Computed values

1. full-Heusler LiPd2Si: DFT (PBEsol) K_0 159 GPa
2. ordered Cd0.5Zn0.5 [P-6m2]: DFT (PBE) K_0 48 GPa
3. Ga1 Sb1: RPBE+D3 K_0 48 GPa [experiment: bulk modulus = 57 GPa (zincblende)]
4. Cu3 Ni3 Sn2 [Pmm2]: MACE-MPA-0 (machine-learned potential) K_0 133 GPa
5. Re1 Se3 Te1 W1 [P3m1]: PBE+D3(BJ) K_0 54 GPa
6. ordered Ga0.5Al0.5P [P3m1]: GFN1-xTB (tight binding) K_0 69 GPa
7. Au2 Li4 Pb1 Sn1 [R3m]: PET-OMAD-S (machine-learned potential) K_0 58 GPa
8. Al1 Ni2 O4 [Fd-3m]: DFT (PBE) K_0 198 GPa
9. Si2 Sr1 [P-3m1]: DFT (PBEsol) K_0 59 GPa [experiment: Si2 Sr1 (Si2 Sr1 type, P4332): bulk modulus = 50.3 GPa]
10. Al1 O6 Sc1 Y2 [P-6m2]: SevenNet-0 (machine-learned potential) K_0 159 GPa
11. Ni: LAK K_0 203 GPa [experiment: bulk modulus = 177.3 GPa (293 K, unmagnetised, soft)]
12. Ge3 Sb4 [P63/m]: PET-OMAD-S (machine-learned potential) K_0 29 GPa
13. Cd1 Pb1 S1 Te1 [R3m]: PET-OMat-S (machine-learned potential) K_0 47 GPa
14. MnZnSe2 [C2/m]: PET-OMat-S (machine-learned potential) K_0 65 GPa [experiment: Zn0.5Mn0.5Se (alloy): bulk modulus = 55 GPa (ultrasonic)]
15. Mo1 N2 Nb1 [P3m1]: PET-MAD-S 1.6 (machine-learned potential) K_0 225 GPa
16. Li1 O2 Sc1 [R-3m]: rigid-ion Morse (force field) K_0 124 GPa